Computed values

We ran r²SCAN on r²SCAN+rVV10 geometries on a surface Mo atom (bonded to H and 10 Mo, and to Si of the adsorbate; 0.1 Å above the adsorbate-free surface's top heavy atom; one of 2 alike) beside reacted SiH3(NEt2) (split into C4H11NSi (on Mo) and 2 × H (on Mo)) on clean Mo(110) surface (surface concentration Γ = 0.89 nm⁻²) (remark: other products may be lower) and found that its Bader atomic charge q(Mo) in the electronic ground state is 0.19 e, its Q<sub>Bader</sub> of Mo (final state, incl. core-hole charge) is -0.31 e and its difference between the highest and lowest initial-state Mo 3d5/2 shifts of like atoms is 0.09 eV.